Calculated properties

According to r2SCAN, a thin (111)-oriented layer of Pt3Gd (approx. thickness 9 Å, Zr instead of the outermost Gd) has a work function of 5.15 eV.
At the PBE+D3(BJ) level, a sheet of SbGaSe2Te (space group R3m) (3 layers) (remark: doubtful) shows a work function of 4.15 eV.
At the PBEsol level, the (100) surface plane of Ru2GeSi (space group P2_1) (d_slab = 14.4 Å) shows a work function of 4.67 eV.
At the PBEsol level, the (001) surface plane of GeO2 (germanium oxide) (space group I4_1/amd) (d_slab = 4.6 Å) shows a work function of 6.64 eV. Measurements on GeO2 (rutile, P42/mnm) find a work function of 5.5 eV.